First-principles data

We ran DFT-HSE06 on extra O atom at an interstitial site near the amorphous Al2O3/amorphous InGaZn4O7 interface (defect 0.6 Å deep in amorphous InGaZn4O7 from interface 2, attached to 1 In, 1 O and 1 Zn when its charge is 0, to 1 Al, 2 In and 1 Zn when it is -2) (remark: one site in one model; shallow levels aren't counted) and found that its energetically favored charge state with the Fermi level at the top of the valence band of amorphous InGaZn4O7 is 0.00 e and its stable charge state with the Fermi level at the conduction band minimum of a-InGaZn4O7 is -2 e.